Calculated properties

Ba2Ag3ZnSb4 (P-4m2) was studied in r2SCAN+rVV10, where its lightness in the CIE L*a*b* color space equals 72, its CIE 1976 a* coordinate equals -1, its CIELAB b* equals -8 and its chroma in the CIE L*a*b* colour space equals 8.

Within r2SCAN, CaNi (Cmcm) is found to have a lightness in the CIE L*a*b* color space of 76, a CIE 1976 a* coordinate of 1, a CIELAB b* of -2 and a chroma in the CIE L*a*b* colour space of 3.

Zr4RhZn3 (P4/mmm) was studied in r2SCAN, where its lightness in the CIE L*a*b* color space equals 80, its CIE 1976 a* coordinate equals -1, its CIELAB b* equals 6 and its chroma in the CIE L*a*b* colour space equals 6.

ScZrRhCu (F-43m) was studied in r2SCAN, where its lightness in the CIE L*a*b* color space equals 72, its CIE 1976 a* coordinate equals 0.00, its CIELAB b* equals 15 and its chroma in the CIE L*a*b* colour space equals 15.

Within r2SCAN, Mg8PtSn2 (Immm) is found to have a lightness in the CIE L*a*b* color space of 87, a CIE 1976 a* coordinate of -2, a CIELAB b* of -1 and a chroma in the CIE L*a*b* colour space of 3.

Sc3Ag2Sn4 (C2/m) was studied in r2SCAN, where its lightness in the CIE L*a*b* color space equals 79, its CIE 1976 a* coordinate equals -1, its CIELAB b* equals 4 and its chroma in the CIE L*a*b* colour space equals 4.

Ti3Ru4Ge (Pmmm) was studied in r2SCAN, where its lightness in the CIE L*a*b* color space equals 81, its CIE 1976 a* coordinate equals 1, its CIELAB b* equals -1 and its chroma in the CIE L*a*b* colour space equals 1.

Within r2SCAN+rVV10, Sc6Bi3Sb2Te (C2/m) is found to have a lightness in the CIE L*a*b* color space of 72, a CIE 1976 a* coordinate of 1, a CIELAB b* of -3 and a chroma in the CIE L*a*b* colour space of 3.

Within r2SCAN, CrZnAl2 (I4/mmm) is found to have a lightness in the CIE L*a*b* color space of 80, a CIE 1976 a* coordinate of -1, a CIELAB b* of -4 and a chroma in the CIE L*a*b* colour space of 5.

LaNiIrGa2 (I-4m2) was studied in r2SCAN, where its lightness in the CIE L*a*b* color space equals 76, its CIE 1976 a* coordinate equals 3, its CIELAB b* equals 3 and its chroma in the CIE L*a*b* colour space equals 4.

Within r2SCAN, Ca2LaAg6 (P6/mmm) is found to have a lightness in the CIE L*a*b* color space of 85, a CIE 1976 a* coordinate of 1, a CIELAB b* of 8 and a chroma in the CIE L*a*b* colour space of 8.

BaZr3N4 (P6_3/mmc) was studied in r2SCAN, where its lightness in the CIE L*a*b* color space equals 53, its CIE 1976 a* coordinate equals 48, its CIELAB b* equals 11 and its chroma in the CIE L*a*b* colour space equals 49.